DFT results

ωB97X-D3(BJ) gives the reactant complex of the gas-phase protolysis Ni(tmeda)Cl2 + CH3OH → Ni(tmeda)(CH3O)Cl + HCl (triplet; tmeda: tetramethylethylenediamine) a distance between the Ni and Cl atoms whose bond is broken in the reaction of 2.30 Å, a bond order (Mayer) of the Ni–Cl bond broken on going from reactants to products of 0.70, a distance between the H and O atoms whose bond is broken in the reaction of 0.97 Å, a bond order (Mayer) of the H–O bond broken on going from reactants to products of 0.91, a Ni-O internuclear distance for the bond formed in going from reactants to products of 2.23 Å and a MBO(Ni–O) for the bond formed during the reaction of 0.27.

ωB97X-D3(BJ) predicts that gaseous NiCl(NH2) (name: amidochloronickel) has a Ni–Cl distance of 2.114 Å, a Ni–N distance of 1.773 Å and an angle between the Ni–Cl and Ni–N bonds of 180 degrees.